Task: estimate the PBEsol result for V4NbGa3 (space group I4/mmm).
Answer: volume 14.0 Å³ per atom

Q: What does PBEsol+SOC give for Mn3Pt (space group P-4m2)?
A: The net moment is 0.00 μB per atom.

Task: estimate the mBJ result for Rb2CaMgSb2 (space group P-4m2) (on the lattice of Rb2CaMgBi2).
Answer: calculated band gap 1.93 eV

Task: estimate the r²SCAN result for Hf4Si2CN (space group P-3m1).
Answer: density 10.94 g/cm³, mean distance to the nearest neighbour 2.389 Å, lattice constant a 3.237 Å, lattice constant c 13.31 Å and mean distance from the Hf site to its 3 nearest neighbours 2.260 Å

Task: estimate the PBEsol result for tetragonal Fe₇Pd₉ (space group I4/mmm) (remark: not the ground state).
Answer: lattice constant a 7.729 Å, lattice constant c 7.190 Å, density 10.43 g/cm³, mean distance to the nearest neighbour 2.595 Å, shortest distance from Pd to its first shell of neighbours 2.575 Å and longest distance from Pd to its first shell of neighbours 2.766 Å

Task: estimate the HSE06+D3 result for rhombohedral LiAg₂PCl₆ (space group R3).
Answer: calculated band gap 4.45 eV

Task: estimate the LDA result for I-Cu2WS4 (space group I-42m).
Answer: volume 19.5 Å³ per atom

Task: estimate the HSE06 result for hexagonal VTe₂ (vanadium ditelluride) (space group P6₃mc) (at 2 GPa) (remark: doubtful).
Answer: largest spin moment on one atom 1.807 μB

Task: estimate the LDA result for tetragonal Ti₂PdRh₅ (space group I4/mmm).
Answer: calculated band gap 0.00 eV

Task: estimate the GW (G0W0@r2SCAN) result for orthorhombic C₅H₃I₂N (space group Fmm2).
Answer: calculated band gap 5.08 eV

Q: What does HSE06 give for tetragonal Rb₂HgSnSe₄ (space group I-42m)?
A: The mean electron mass is 0.25 electron masses.

Q: What does r²SCAN give for tetragonal Ga₅AsSb₄ (space group I-4)?
A: The hole mass (harmonic mean over directions) is 0.068 m_e, the shear modulus (Hill average) is 36.73 GPa, the Young's modulus (Hill average) is 90.80 GPa, the elastic constant C11 is 99.86 GPa and the elastic constant C12 is 33.18 GPa.

Task: estimate the LAK result for trigonal Nb₃CoNi₂Si₃ (space group P3m1) (remark: doubtful: the average over energy may be far from the value at the Fermi level itself, and can even change the other way).
Answer: density of states within about 0.2 eV of the Fermi level 0.411 states/eV per atom

Q: What does r²SCAN give for SrSnSe2 (space group P4/mmm)?
A: The volume is 29.2 Å³ per atom.

Q: What does PBEsol give for cubic YRu (space group Pm-3m)?
A: The volume is 18.9 Å³ per atom.

Q: What does r²SCAN give for hexagonal NbNi₃ (space group P6₃/mmc)?
A: The energy of formation is -0.27 eV per atom.
Measurements on NbNi3 (δ) find a formation enthalpy of -0.33 eV/atom.

Q: What does r2SCAN+rVV10 give for triclinic C₁₈H₁₆Cl₂N₄O₂Se₂ (space group P-1)?
A: The energy of formation is -0.16 eV per atom.

Task: estimate the rev-vdW-DF2 result for rhombohedral Bi₄Te₃ (space group R-3m).
Answer: energy of formation -0.16 eV per atom

Task: estimate the TPSS result for tetragonal In₃Al₂B₂N₇ (space group I4mm) (at 9 GPa).
Answer: density of states within about 0.4 eV of the Fermi level 0.094 states/eV per atom

Task: estimate the LDA result for Mg2Pb3SnS6 (space group P3m1).
Answer: calculated band gap 0.00 eV

Task: estimate the PET-OMat-S (machine-learned potential) result for cubic BaCrSe₃ (space group Pm-3m) (on the lattice of BaMoSe3).
Answer: shear modulus (Hill average) 8.34 GPa, Young's modulus (Hill average) 23.52 GPa, elastic constant C11 54.80 GPa, elastic constant C12 38.32 GPa, elastic constant C44 8.40 GPa and Poisson's ratio (Hill average) 0.410

Q: What does GLLB-SC give for trigonal CaZn₂O₃ (space group P3m1) (remark: doubtful)?
A: The hole mass (harmonic mean over directions) is 1.356 m_e.

Task: estimate the HSE06+D3(BJ) result for triclinic C₆H₅FN₂ (space group P-1) (at 4.5 GPa).
Answer: calculated smallest direct gap 4.302 eV

Task: estimate the TM result for trigonal Ba₃ScRu₂O₉ (space group P-3m1).
Answer: density of states within about 0.4 eV of the Fermi level 0.491 states/eV per atom and largest spin moment on one atom 1.324 μB